First-principles data

crystal  symmetry  theory  remark  energy of mixing from LaZn5 and LaPt5 in the P6/mmm structure [meV/atom]
LaZn2Pt3  Cmmm  r²SCAN  doubtful: it includes the strain energy of another functional's geometry  -231.9